At the LAK on r2SCAN geometries level, an In atom (with a share of the trapped electrons; neighbours O at 2.09, 2.13, 2.18 and 2.42 Å; nearest metal Zn at 2.67 Å; 1.81 Å from the defect) at an O vacancy (charge 0; the missing O was bonded to 2 In, 1 Ga and 1 Zn; nearest metals In at 1.8 Å, Zn at 1.9 Å, Ga at 2.2 Å, In at 2.7 Å and Zn at 3.2 Å) in InGaZnO4 in the amorphous state (remark: such values missed their lab check, which had only other elements; a learned potential made the glass) shows a ¹¹⁵In nuclear quadrupole coupling constant (C_Q) of -267 MHz and a quadrupolar asymmetry of 0.28.